Simulation summary

Q: What does LAK on r2SCAN geometries give for a Ga atom (bonded to 4 O; 3.08 Å from the defect) (the lower in coupling of 2 such) at an O vacancy holding two H (charge 0; as two H on metals; the missing O was bonded to 2 In and 2 Ga; nearest metals Ga at 1.8 Å, In at 2.1 Å, Ga at 2.4 Å, In at 2.5 Å and In at 3.6 Å) in amorphous InGaZnO$_4$ generated with a cooling rate of 270 K/ps (remark: such values missed their lab check; a learned potential made the glass)?
A: The quadrupole coupling C_Q of ⁷¹Ga is 14.6 MHz.